{"compound": "MoBeB", "space_group": "P-6m2", "method": "DFT-r2SCAN", "resistivity ρ at 300 K [micro-ohm cm]": 9}